Calculated properties

When yttrium niobate (P2/c) (+1% (010) biaxial strain) is calculated with PBEsol, the first-shell Y bond distance (max.) is 2.419 angstrom and the relative change in the (010) interplanar spacing is -0.914 %.